interstitial H in amorphous In-Zn-O with an In/Zn atomic ratio of 5/1, 174-atom sample no. 6
functional: r2SCAN meta-GGA
remark: a learned potential made the glass; not checked against measurements; the RPA puts such levels lower in energy
+1/-1 charge-state transition level measured downward from the CBM (each charge at its preferred site, non-hydride configurations excluded at -1): -1.44 eV

F on O's site in amorphous InGaZnO4 of low density (4.75 g/cm³), at an O site originally bonded to Ga at 1.83 Å, Zn at 2.00 Å, In at 2.06 Å
functional: HSE06 hybrid DFT
remark: a learned potential made the glass; not checked against measurements; one site in one model; includes a lasting rearrangement of the glass
charge-state transition level (+/-) under the CBM: -0.06 eV